Computed values

Within DD-PBE0, one N atom replacing one O atom in a-InGaZnO4 at a reduced density of 5.53 g/cm³ (O site with Zn–O = 1.98 Å and In–O = 2.15, 2.40, 2.40 Å before defect formation) (remark: a learned potential made the glass; not checked against measurements, and a related check on crystals missed; one site in one model) is found to have a reaction energy of filling the O vacancy (negative if favourable) (from ½N2, charge 0 when empty and -1 when filled, Fermi level at the conduction band minimum) of 1.01 eV and a reaction energy of filling the O vacancy (negative if favourable) (from ½N2, charge +2 when empty and -1 when filled, Fermi level at the conduction band minimum) of 0.18 eV.